Computed values

r2SCAN+rVV10 predicts that C26H34Ag2N10O6 in No. 2 has a closest O–H contact distance of 0.98 Å, a closest N–H contact distance of 1.01 Å, a closest C–H contact distance of 1.08 Å, a closest C–O contact distance of 1.25 Å, a closest C–N contact distance of 1.33 Å and a nearest-neighbour C–C distance of 1.39 Å.